DFT results

1. the gas-phase abstraction WCl6 + CH3 → WCl5 + CH3Cl: transition-state theory with Eckart tunneling on PBE0-D3(BJ)//ωB97X-D3(BJ) (remark: not checked against measurements; overstated, as the saddle lies below the reactants; strong spin-orbit coupling is left out) log₁₀ of the rate coefficient in cm³ molecule⁻¹ s⁻¹ at 100 °C in the high-pressure limit -10.3, log₁₀ of the rate coefficient in cm³ molecule⁻¹ s⁻¹ at 200 °C in the high-pressure limit -10.4, log₁₀ of the rate coefficient in cm³ molecule⁻¹ s⁻¹ at 300 °C in the high-pressure limit -10.5, log₁₀ of the rate coefficient in cm³ molecule⁻¹ s⁻¹ at 400 °C in the high-pressure limit -10.6
2. the gas-phase protolysis HfCl4 + N2H4 → Hf(NH2NH)Cl3 + HCl: transition-state theory with Eckart tunneling on ωB97M-V//ωB97X-D3(BJ) (remark: this method missed its lab check on rates) log₁₀ of the rate coefficient in cm³ molecule⁻¹ s⁻¹ at 100 °C in the high-pressure limit -15.9, log₁₀ of the rate coefficient in cm³ molecule⁻¹ s⁻¹ at 200 °C in the high-pressure limit -15.4, log₁₀ of the rate coefficient in cm³ molecule⁻¹ s⁻¹ at 300 °C in the high-pressure limit -15.1, log₁₀ of the rate coefficient in cm³ molecule⁻¹ s⁻¹ at 400 °C in the high-pressure limit -14.8
3. the gas-phase reaction SiCl3(CH2CH2CH3) + Si(NH2)(OSiH3)3 → SiCl2(NH2)(CH2CH2CH3) + SiCl(OSiH3)3, second reactant: a molecular model of an amino group on oxide; surface modeled: silicon oxynitride: transition-state theory with Eckart tunneling on PBE0-D3(BJ)//ωB97X-D3(BJ) (remark: not checked against measurements; another path may be far faster) log₁₀ of the rate coefficient in cm³ molecule⁻¹ s⁻¹ at 100 °C in the high-pressure limit -25.1, log₁₀ of the rate coefficient in cm³ molecule⁻¹ s⁻¹ at 200 °C in the high-pressure limit -23.8, log₁₀ of the rate coefficient in cm³ molecule⁻¹ s⁻¹ at 300 °C in the high-pressure limit -22.8, log₁₀ of the rate coefficient in cm³ molecule⁻¹ s⁻¹ at 400 °C in the high-pressure limit -22.2
4. the gas-phase abstraction NbF5 + SiCl3 → NbF4 + SiCl3F: transition-state theory with Eckart tunneling on r²SCAN-D4//ωB97X-D3(BJ) (remark: not checked against measurements) log₁₀ of the rate coefficient in cm³ molecule⁻¹ s⁻¹ at 100 °C in the high-pressure limit -15.6, log₁₀ of the rate coefficient in cm³ molecule⁻¹ s⁻¹ at 200 °C in the high-pressure limit -15.5, log₁₀ of the rate coefficient in cm³ molecule⁻¹ s⁻¹ at 300 °C in the high-pressure limit -15.4, log₁₀ of the rate coefficient in cm³ molecule⁻¹ s⁻¹ at 400 °C in the high-pressure limit -15.3